monoclinic BaSbO3 (C2/m, no. 12)
functional: DFT-r2SCAN
CBM effective mass: 0.30 m_e

triclinic C18H32CdN6O6S2 (P-1, no. 2)
functional: r²SCAN+rVV10
principal EFG component V_zz at the Cd site: 8.32 ×10²¹ V/m²
EFG asymmetry parameter η at the Cd site: 0.91
principal EFG component V_zz at the S site: 0.34 ×10²¹ V/m²
EFG asymmetry parameter η at the S site: 0.46
magnitude of e²qQ/h at the S site: 0.579 MHz
frequency of the uppermost S NQR line: 0.299 MHz

tetragonal ScMg2Cu (I4/mmm, no. 139)
functional: DFT-r2SCAN
avg. Bader vol. (Sc): 14.1 Å^3
avg. Bader vol. (Mg): 17.4 Å^3
avg. Bader vol. (Cu): 29.3 Å^3

Ba3Ti3O8 (P-1)
functional: r²SCAN+U
elastic modulus c11: 275 GPa
elastic modulus c12: 80.3 GPa
elastic modulus c13: 84.6 GPa
elastic modulus c22: 226 GPa
elastic modulus c23: 75.7 GPa
elastic modulus c33: 251 GPa